wurtzite zinc oxide, Re_Zn, charge +2, spin 3/2, about Cs symmetry, nucleus: Re with 5 O at 1.92 to 2.09 Å, part of the defect and with the most spin
functional: DD-PBE0 on HSE06 geometries
remark: transition-metal guests' couplings missed their lab check; the orbital term is left out, and may be large
anisotropic ¹⁸⁷Re hyperfine constant b (A∥ = a + 2b): -17.3 MHz

wurtzite aluminum nitride, Re_Al, charge -1, spin 5/2, about C3v symmetry, nucleus: Re with 4 N at 2.09 to 2.15 Å, part of the defect and with the most spin
functional: r2SCAN on HSE06 geometries
remark: transition-metal guests' couplings missed their lab check; the orbital term is left out, and may be large
anisotropic ¹⁸⁷Re hyperfine constant b (A∥ = a + 2b): -0.77 MHz